First-principles data

Task: estimate the HSE06 ΔSCF on r²SCAN+rVV10 geometries result for a surface Zr atom (bonded to 6 O, and to N of the adsorbate; 1.5 Å below the adsorbate-free surface's top heavy atom) beside reacted Hf(NEtMe)4 (turned into C12H33HfN4 (with H from the slab, on O and Zr)) on hydroxylated monoclinic ZrO2(-111), with 4.5 bridging OH per nm² (coverage 0.75 per nm²) (remark: its lab check passed, but had no case like this; other products may be lower; less sure for a transition metal in a compound).
Answer: zirconium 3d5/2 core-electron binding energy shift (ΔCEBE) from the same level in the substrate 0.15 eV